6.9 O atoms per nm² between two hcp Ru(10-10) crystals, bottom-to-top order, close-packed directions parallel by RPBE (remark: the same calculation in r2SCAN missed its lab check; an idealized interface; the parted faces rebuild) → W_sep,min 3.07 J/m2
surface reaction W(CO)6_ads → W(CO)5_ads + CO_ads on tetragonal WSi2(112), Si termination by harmonic transition-state theory on r²SCAN+rVV10//rev-vdW-DF2 (remark: the same calculation in rev-vdW-DF2 missed its lab check on barriers; the barrier may be far too high, as the path may not begin at the reactant's lowest pose) → log10 of the rate constant of the forward reaction in s⁻¹ at 200 °C 10.0, log10 of the rate constant of the forward reaction in s⁻¹ at 300 °C 10.3, log10 of the rate constant of the forward reaction in s⁻¹ at 400 °C 10.5, 300 °C reverse rate constant per site at unit coverages, log10(k/s⁻¹) 6.2, log10 of the reaction probability per incident gas molecule at 300 °C -0.4
freestanding (100) film of orthorhombic TiO2 (brookite, space group Pbca) with a thickness of 6 cation layers, orientation given for a 9.2 × 5.4 × 5.1 Å bulk cell, each surface carrying 1 adsorbed NH3 per 28 Å² by HSE06 on r²SCAN+rVV10 geometries (remark: not checked against measurements; these methods wrongly put other TiO2 phases below rutile) → total energy minus the energies of bulk rutile (P42/mnm) and isolated NH3 at 0 K 40.6 meV per cation, bulk energy difference ΔE (parent crystal minus P42/mnm rutile) -41.7 meV per cation
an interstitial N2 molecule in amorphous In-Ga-Zn oxide (In:Ga:Zn = 5:1:6), at a site beside a void where it rests at charge 0 as an N2 molecule, with N bonded to no metal, and N bonded to In at 2.57 Å, Fermi level at the conduction band minimum, against N2 gas by HSE06 (remark: a learned potential made the glass; not checked against measurements; without dispersion; one site in one model) → formation energy in charge state 0 1.50 eV